Simulation summary

| compound | symmetry | system | method | remark | result |
|---|---|---|---|---|---|
| SiBiTe3 | - | substitutional Sn impurity at the Bi site (Sn(Bi)) in a sheet, 16.7% Sn substitution | DFT (PBEsol) | doubtful | net spin moment of the cell 0.500 μB; largest spin moment on one atom 0.076 μB |
| β-iron disilicide | - | substitutional Cl impurity at the Fe site (Cl(Fe)) (site 2 of 2), substituted fraction x = 1/16 | DFT (r2SCAN) | - | net spin moment of the cell 1 μB; largest spin moment on one atom 0.358 μB |
| ScInCrF6 | C2 | (100) surface, 11.6 Å film | hybrid DFT (HSE06) | - | surface energy 0.29 J/m2 |
| AlAg2(0 1 0) slab | P2_1/m | 10.4 Å thick film | DFT (r2SCAN) | - | mean distance to the nearest neighbour 2.680 Å; distance between the film's outermost nuclei 8.934 Å; shortest distance between two atoms 2.620 Å |
| MgSr5 | - | (10-10) film, ~12 Å slab cut parallel to the {11-20} planes of the hexagonal parent structure | DFT (r2SCAN) | doubtful | density of states within about 0.2 eV of the Fermi level 0.951 states/eV per atom |
| Ga2Na2GeS6 | Fdd2 | substitutional Pb impurity at the Ge site (Pb(Ge)), substituted fraction x = 1/4 | hybrid DFT (HSE06) | - | lattice constant a 12.62 Å; lattice constant b 23.11 Å; lattice constant c 7.414 Å; mean distance from the doped site to its 4 nearest neighbours 2.476 Å; change in volume per atom 1.824 % |
| ScZr9In2 | P4/mmm | - | DFT (LDA) | - | density of states within about 0.4 eV of the Fermi level 1.165 states/eV per atom |
| Cr2CdBaO8 | I-4m2 | - | DFT (PBEsol) | - | volume 15.2 Å³/atom |